Simulation summary

mBEEF run on Ti4RhCu3 (P4mm) finished: density of states within about 0.2 eV of the Fermi level = 0.622 states/eV per atom
HSE06 run on orthorhombic YNi4Sn (Cmmm) finished: density of states within about 0.2 eV of the Fermi level = 0.499 states/eV per atom, shear modulus (Hill average) = 60.64 GPa, Young's modulus (Hill average) = 158.9 GPa, Poisson's ratio (Hill average) = 0.310, longitudinal speed of sound in a polycrystal = 5.203 km/s, transverse speed of sound in a polycrystal = 2.729 km/s
r2SCAN+SOC run on orthorhombic TiV2Si6 (C222), on the lattice of TiNb2Si6 finished: density of states within about 0.2 eV of the Fermi level = 0.346 states/eV per atom
MS2 run on TiPtAl5 (P4/mmm) finished: density of states within about 0.2 eV of the Fermi level = 0.453 states/eV per atom
PBEsol run on trigonal Nb3VP4 (P3m1), on the lattice of Hf3VP4 finished: density of states within about 0.2 eV of the Fermi level = 0.811 states/eV per atom
MS-PBEl run on tetragonal BaCu2InS4 (I-42m) finished: density of states within about 0.2 eV of the Fermi level = 0.413 states/eV per atom
LDA run on tetragonal Sr2Ag (I4/mmm), on the lattice of Ba2Ag (remark: doubtful) finished: density of states within about 0.2 eV of the Fermi level = 0.989 states/eV per atom
rMS-RPBEl run on CaAgIn (I4/mmm) finished: density of states within about 0.2 eV of the Fermi level = 0.371 states/eV per atom
LAK run on orthorhombic ZrCu2 (Cmcm) finished: density of states within about 0.2 eV of the Fermi level = 0.870 states/eV per atom
LDA run on trigonal Nb2PtS4Se2 (P3m1) finished: density of states within about 0.2 eV of the Fermi level = 0.492 states/eV per atom
TM run on Heusler MnNi2Al finished: density of states within about 0.2 eV of the Fermi level = 0.682 states/eV per atom, mean Fermi velocity = 4.222 10⁵ m/s, spin polarisation near the Fermi level = -39.32 %, largest spin moment on one atom = 3.398 μB
SCAN+rVV10 run on orthorhombic TiWPtCu (Pmmm) finished: density of states within about 0.2 eV of the Fermi level = 0.664 states/eV per atom, mean Fermi velocity = 4.530 10⁵ m/s
r2SCAN+SOC run on trigonal Zr6C2B (P-31m), on the lattice of Zr6C2N finished: density of states within about 0.2 eV of the Fermi level = 0.671 states/eV per atom
HISS run on Cu3Au-type VPt3, -3% uniaxial strain along [001] finished: density of states within about 0.2 eV of the Fermi level = 0.337 states/eV per atom, spin polarisation near the Fermi level = 54.93 %, largest spin moment on one atom = 1.987 μB, energy relative to the unstrained cell = 11.33 meV/atom, uniaxial stress, positive in tension = -7.768 GPa [experiment: unstrained VPt3 (phase not stated): ordered moment 1 μB (for V, 1.7 K, atomically ordered)]
r2SCAN run on tetragonal Ti2Ni2Cu2InAl (P-4m2) finished: density of states within about 0.2 eV of the Fermi level = 0.493 states/eV per atom
OFR2 run on Ni4N (Pm-3m) finished: density of states within about 0.2 eV of the Fermi level = 1.569 states/eV per atom, spin polarisation near the Fermi level = -44.32 %, largest spin moment on one atom = 0.675 μB
PBEsol run on orthorhombic Mo2CSi (Imm2) (remark: doubtful: the cells may differ in a second way, such as a distortion that only some of them made, so their differences needn't come from the stated change) finished: density of states within about 0.2 eV of the Fermi level = 0.535 states/eV per atom, mean Fermi velocity = 3.935 10⁵ m/s, Drude plasma energy (mean over directions) = 4.564 eV, resistivity times mean free path, ρλ (mean over directions) = 10.61 10⁻¹⁶ Ω m²
PBEsol run on tetragonal TaV2Mo5 (I4/mmm), on the lattice of TaNb2Mo5 finished: density of states within about 0.2 eV of the Fermi level = 0.587 states/eV per atom
PBEsol run on RuAl7 (Fmmm) (remark: doubtful: the average over energy may be far from the value at the Fermi level itself, and can even change the other way) finished: density of states within about 0.2 eV of the Fermi level = 0.380 states/eV per atom
WC run on monoclinic CaAuInGa (C2/m), at 1.5 GPa finished: density of states within about 0.2 eV of the Fermi level = 0.309 states/eV per atom
r2SCAN run on tetragonal Fe3CoMn2 (P4/mmm), at 10 GPa (remark: doubtful) finished: density of states within about 0.2 eV of the Fermi level = 0.743 states/eV per atom, spin polarisation near the Fermi level = -7.31 %, largest spin moment on one atom = 2.634 μB
PBEsol run on hexagonal Ag3Ga (P-6m2) finished: density of states within about 0.2 eV of the Fermi level = 0.243 states/eV per atom, mean Fermi velocity = 10.41 10⁵ m/s, shear modulus (Hill average) = 33.55 GPa, Young's modulus (Hill average) = 91.31 GPa, elastic constant C11 = 148.9 GPa, elastic constant C12 = 90.23 GPa
HSE06 run on hexagonal ScMoSnN (P63mc) finished: density of states within about 0.2 eV of the Fermi level = 0.259 states/eV per atom
PBEsol run on cubic Sc2PtPd (Fm-3m) finished: density of states within about 0.2 eV of the Fermi level = 0.669 states/eV per atom, mean Fermi velocity = 5.643 10⁵ m/s, Drude plasma energy (mean over directions) = 6.025 eV, resistivity times mean free path, ρλ (mean over directions) = 8.444 10⁻¹⁶ Ω m²
LDA run on hexagonal Ti4AuAsN2 (P-6m2) finished: density of states within about 0.2 eV of the Fermi level = 0.479 states/eV per atom
PBEsol run on tetragonal PtCu (P4mm) finished: density of states within about 0.2 eV of the Fermi level = 0.890 states/eV per atom, Drude plasma energy (mean over directions) = 6.212 eV, Drude plasma energy (in the basal plane) = 6.865 eV, Drude plasma energy (along c) = 4.637 eV, resistivity times mean free path, ρλ (mean over directions) = 7.295 10⁻¹⁶ Ω m², resistivity times mean free path, ρλ (in the basal plane) = 5.895 10⁻¹⁶ Ω m²
LDA run on Pd5SnGe (P4/mmm) finished: density of states within about 0.2 eV of the Fermi level = 0.169 states/eV per atom
HSE06 run on tetragonal SnPb5Si2 (I-4) finished: density of states within about 0.2 eV of the Fermi level = 0.114 states/eV per atom
HSE06 run on Nb2Si3C5 (R3m) finished: density of states within about 0.2 eV of the Fermi level = 0.308 states/eV per atom
r2SCAN run on In4N3As (Pm) finished: density of states within about 0.2 eV of the Fermi level = 0.085 states/eV per atom
PBEsol run on orthorhombic ordered Ge1.5Si1.5C (Pmm2), at 4.5 GPa finished: density of states within about 0.2 eV of the Fermi level = 0.083 states/eV per atom
r2SCAN run on orthorhombic GaAl3N2Bi2 (Cmm2) finished: density of states within about 0.2 eV of the Fermi level = 0.209 states/eV per atom